Computed values

- thermal ALD of NiSi2 on Si-terminated NiSi2(111) from NiCp(NO), then SiCl4, then H2, doses: 10 Pa for 2 s then 100 Pa for 10 s then 100 Pa for 10 s, with 5 s purges: a mean-field microkinetic model on rev-vdW-DF2 (worse than guessing on published processes) (remark: this model missed its lab check; growth from the precursor alone may be false; the model has no sink for the precursor's carbon, so any that stays limits growth; some by-products' volatility is assumed; saturation is unsure, as dense layers rebuild the surface; no growth of NiSi2, with solid SiO2 favoured; that may be false, as this functional puts deposition too far uphill; not yet steady) net Ni growth per cycle (300 °C) 0.00 atoms/nm², net Si growth per cycle (300 °C) 0.047 atoms/nm²
- CpNiNO/SiH₂Cl₂ thermal ALD process for NiSi on Ni/Si-terminated NiSi(111), doses: 10 Pa for 2 s then 100 Pa for 10 s, with 5 s purges: a mean-field microkinetic model on r²SCAN+rVV10//rev-vdW-DF2 (worse than guessing on published processes) (remark: this model missed its lab check; the model has no sink for the precursor's carbon, so any that stays limits growth; some by-products' volatility is assumed; saturation is unsure, as dense layers rebuild the surface; no growth of NiSi, with solid C favoured; that may be false, as this functional puts deposition too far uphill; not yet steady) net Ni growth per cycle (200 °C) 0.00 atoms/nm², net Si growth per cycle (200 °C) 0.00 atoms/nm², net Ni growth per cycle (300 °C) 0.0092 atoms/nm², net Si growth per cycle (300 °C) 0.00 atoms/nm², net Ni growth per cycle (400 °C) 0.019 atoms/nm², net Si growth per cycle (400 °C) 0.016 atoms/nm²
- thermal ALD of Ni2Si on Ni-terminated δ-Ni2Si(100) (axes b < a < c) from NiCp(NO), then SiH4, doses: 10 Pa for 2 s then 100 Pa for 10 s, with 5 s purges: a mean-field microkinetic model on rev-vdW-DF2 (worse than guessing on published processes) (remark: this model missed its lab check; the precursor already loosens a ligand as it lands; the model has no sink for the precursor's carbon, so any that stays limits growth; saturation is unsure, as dense layers rebuild the surface; self-limited growth, off the film's composition, with solid Si3N4 favoured) net Ni growth per cycle (100 °C) 1.8 atoms/nm², net Si growth per cycle (100 °C) 3.6 atoms/nm²